First-principles data

[r2SCAN] dizinc titanate (Zn2TiO4) (No. 12): 3d orbital population per Zn atom (occupied states) = 9.9, barycentre of the filled part of the Zn 3d band referenced to the valence band edge Ev = -4.64 eV, 3d orbital population per Ti atom (occupied states) = 1.9, barycentre of the filled part of the Ti 3d band referenced to the valence band edge Ev = -3.37 eV, 2p orbital population per O atom (occupied states) = 5.2, barycentre of the filled part of the O 2p band referenced to the valence band edge Ev = -2.73 eV
[r2SCAN] Rb2LiAlF6 (No. 166): electron eff. mass (ab plane) = 0.53 mₑ, electron effective mass along c = 0.52 mₑ